According to r²SCAN, GeAs (I4mm) has an atomic volume of 20.4 Å3/atom. According to SevenNet-l3i5 (machine-learned potential), Ba4Zr3PbO12 (Im-3m) (ε_[111] = +1.6%, uniaxial) has an atomic volume of 15.7 Å3/atom. According to MACE-MPA-0 (machine-learned potential), Cs3BO3 (P6_3/m) has an atomic volume of 30.3 Å3/atom. At the r²SCAN level, Zn2CdSe3 (I2_12_12_1) shows an atomic volume of 22.2 Å3/atom.